{"compound": "SnZn₂Se₄", "space_group": "I4̄, #82", "method": "r²SCAN+rVV10", "elastic constant C16 [GPa]": -0.4}
{"compound": "BiZnSr₃", "space_group": "C2/m, #12", "method": "r²SCAN+rVV10", "elastic constant C11 [GPa]": 37.7, "elastic constant C12 [GPa]": 13.6, "elastic constant C13 [GPa]": 15.0, "elastic constant C22 [GPa]": 47.1, "elastic constant C23 [GPa]": 15.2, "elastic constant C33 [GPa]": 49.3}